Compound	Space group	Functional	Enthalpy of formation [eV/atom]
CaLaNi6Pd2B2	P6/mmm	DFT (r2SCAN)	-0.5
PdC₁₀N₂H₈Br₂Cl₂	P1̄	r²SCAN+rVV10	-0.1
Na3LiCuTeO6	C2	r²SCAN+U	-1.7
CaPt₃Si	I4mm	DFT (r2SCAN)	-1.0